Simulation summary

Crystal; Symmetry; System; Theory; Remark; Result; expt.
InZnSiN3; Cc; +2.4% equibiaxial strain in (001), other strain components zero; GW (G₀W₀@PBE); -; theoretical smallest direct gap 2.697 eV; -
ordered W0.5Mo0.5O3; Imma; +0.5% biaxial strain parallel to (100); DFT-r2SCAN; -; "energy relative to the unstrained cell 0.673 meV/atom; mean in-plane stress, positive in tension 1.919 GPa"; -
In2GaAlSe6; R3; -; DFT-PBEsol; -; "density 5.774 g/cm³; mean distance to the nearest neighbour 2.557 Å; lattice constant a 6.678 Å; lattice constant c 17.88 Å; mean distance from the Se site to its 4 nearest neighbours 2.673 Å"; -
SiMoN2; P3m1; -; LAK; -; density of states within about 0.2 eV of the Fermi level 0.107 states/eV per atom; -
Ag2PdSn; Pm; -1.5% biaxial strain in the (100) plane; DFT-r2SCAN; -; "lattice constant a 5.325 Å; lattice constant b 4.654 Å; lattice constant c 5.730 Å; density 10.32 g/cm³; mean distance to the nearest neighbour 2.779 Å; shortest distance from Sn to its first shell of neighbours 2.736 Å"; -
AlCl3; -; two-dimensional structure; DFT-PBE; doubtful; hole mass (harmonic mean over directions) 2.026 m_e; -
cubic perovskite BaTiO3; -; -0.8% biaxial strain parallel to (001); r2SCANh; -; theoretical smallest direct gap 3.063 eV; unstrained BaTiO3 (Pm-3m): band gap 3.41 eV (thermal gap from high-temperature equilibrium conductivity (above 600 C), conductivity minimum vs PO2)
Hf2Ni2GeSi3; Pm; -; TPSS; -; density of states within about 0.2 eV of the Fermi level 0.466 states/eV per atom; -